Calculated properties

HgCdSe2 (mercury cadmium selenide) in P3m1 / HSE06 + spin-orbit coupling / intrinsic a-axis conductivity per unit relaxation time (σa/τ) at T = 300 K 0.00013 ×10¹⁸ per Ω m s / intrinsic a-axis conductivity per unit relaxation time (σa/τ) at T = 600 K 0.035 ×10¹⁸ per Ω m s / intrinsic a-axis conductivity per unit relaxation time (σa/τ) at T = 900 K 0.28 ×10¹⁸ per Ω m s / undoped electrical conductivity over relaxation time along the c axis at 300 K 0.00011 ×10¹⁸ per Ω m s / undoped electrical conductivity over relaxation time along the c axis at 600 K 0.032 ×10¹⁸ per Ω m s / undoped electrical conductivity over relaxation time along the c axis at 900 K 0.25 ×10¹⁸ per Ω m s
SnAs4Se7 in P-3m1 / HSE06 + spin-orbit coupling / undoped electrical conductivity over relaxation time along the c axis at 300 K 8.4e-05 ×10¹⁸ per Ω m s / undoped electrical conductivity over relaxation time along the c axis at 600 K 0.0098 ×10¹⁸ per Ω m s